Computed values

formula	space group	functional	elastic constant C44 [GPa]	Poisson's ratio (Hill average)	longitudinal speed of sound in a polycrystal [km/s]	transverse speed of sound in a polycrystal [km/s]	elastic Debye temperature [K]
trigonal Zn2SnPbW2O12	P-3	PET-MAD-S 1.6 (machine-learned potential)	61.57	0.347	5.779	2.800	415.4